{"formula": "amorphous InGaZnO4", "case": "O atom (bonded to 2 In and 1 Ga; 2.53 Å from the defect) at an O vacancy holding two H (charge +2; as one H on metal and a hydroxyl; the missing O was bonded to 2 Ga and 1 Zn; nearest metals Ga at 1.8 Å, Ga at 1.9 Å, Zn at 2.5 Å, Zn at 3.9 Å and Ga at 3.9 Å)", "xc": "r2SCAN", "remark": "such values missed their lab check; a learned potential made the glass", "¹⁷O quadrupole coupling C_Q (eQV_zz/h) [MHz]": 4.33, "η (EFG)": 0.58}